Calculated properties

formula & case & method & remark & band shift due to the defect at cation plane 7, relative to E$_{F}$ [eV] & band shift due to the defect at cation plane 8, relative to E$_{F}$ [eV] \\
\hline
wurtzite AlN(0001) thin-film capacitor with its top and bottom Al(111) electrodes shorted together & 8 cation planes thick, fcc Al strained to fit the film, abrupt single-domain model, polarized from bottom to top, with one N moved from the film's outermost layer into the electrode at the top interface, one per 58 Å², neutral cell, planes counted from the interface that the polarization points away from & r²SCAN+rVV10 & not checked against measurements; an electrode reconstructed & -0.21 & -0.23 \\
short-circuited TaN(111)/Hf$_{0.5}$Zr$_{0.5}$O$_{2}$(001)/TaN(111) capacitor with a polar Pca2_1 film and Ta-terminated electrodes & 8 cation planes thick, ordered alloy, rock-salt TaN strained to fit the film, abrupt single-domain model, polarization counted from cubic fluorite, polarized from bottom to top, with one O vacancy in the outermost layer at the top interface, one per 79 Å², neutral cell, planes counted from the interface that the polarization points away from & r²SCAN+rVV10 & not checked against measurements; an electrode reconstructed & -0.06 & -0.03 \\
short-circuited TiN(111)/Hf$_{0.5}$Zr$_{0.5}$O$_{2}$(001)/TiN(111) capacitor with a polar Pca2_1 film and Ti-terminated electrodes & 8 cation planes thick, ordered alloy, rock-salt TiN strained to fit the film, abrupt single-domain model, polarization counted from cubic fluorite, polarized from bottom to top, with one O vacancy between cation planes 4 and 5 from the bottom, on a site that is threefold in the bulk, one per 79 Å², neutral cell, planes counted from the interface that the polarization points away from & r²SCAN+rVV10 & not checked against measurements; the film became distorted at an interface & 0.00 & 0.00 \\
RuAl(110)/FE-Hf$_{0.5}$Zr$_{0.5}$O$_{2}$(001) (Pca2_1)/RuAl(110) junction at zero bias (short circuit) & 8 cation planes thick, ordered alloy, CsCl-type RuAl strained to fit the film, abrupt single-domain model, polarization counted from cubic fluorite, polarized from bottom to top, with one O moved from the film's outermost layer into the electrode at the top interface, one per 79 Å², neutral cell, planes counted from the interface that the polarization points away from & r²SCAN+rVV10 & not checked against measurements & -0.09 & 0.01 \\
short-circuited Mo(110)/Hf$_{0.5}$Zr$_{0.5}$O$_{2}$(001)/Mo(110) capacitor with a polar Pca2_1 film & 8 cation planes thick, ordered alloy, bcc Mo strained to fit the film, abrupt single-domain model, polarization counted from cubic fluorite, polarized from bottom to top, with one O vacancy between cation planes 6 and 7 from the bottom, on a site that is threefold in the bulk, one per 79 Å², neutral cell, planes counted from the interface that the polarization points away from & r²SCAN+rVV10 & not checked against measurements & -0.01 & 0.00 \\
short-circuited IrO$_{2}$(100)/Hf$_{0.5}$Zr$_{0.5}$O$_{2}$(001)/IrO$_{2}$(100) capacitor with a polar Pca2_1 film and O-terminated electrodes & 8 cation planes thick, ordered alloy, rutile IrO2 strained to fit the film, abrupt single-domain model, polarization counted from cubic fluorite, polarized from bottom to top, with one O vacancy in the outermost layer at the bottom interface, one per 79 Å², neutral cell, planes counted from the interface that the polarization points away from & r²SCAN+rVV10 & not checked against measurements; the film became distorted at an interface & -0.13 & -0.08 \\
IrAl(110)/FE-Hf$_{0.5}$Zr$_{0.5}$O$_{2}$(001) (Pca2_1)/IrAl(110) junction at zero bias (short circuit) & 8 cation planes thick, ordered alloy, CsCl-type IrAl strained to fit the film, abrupt single-domain model, polarization counted from cubic fluorite, polarized from bottom to top, with one O vacancy in the outermost layer at the bottom interface, one per 79 Å², neutral cell, planes counted from the interface that the polarization points away from & r²SCAN+rVV10 & not checked against measurements & 0.00 & 0.00 \\
wurtzite-type Al$_{0.67}$Sc$_{0.33}$N(0001) capacitor with Si-terminated NiSi$_{2}$(111) electrodes at zero bias & 8 cation planes thick, ordered alloy with zigzag chains of the rarer cation, fluorite-type NiSi2 strained to fit the film, abrupt single-domain model, polarized from bottom to top, with one N moved from the film's outermost layer into the electrode at the bottom interface, one per 83 Å², neutral cell, planes counted from the interface that the polarization points away from & r²SCAN+rVV10 & not checked against measurements; an electrode reconstructed; the defect is spread over several sites & -0.02 & -0.01 \\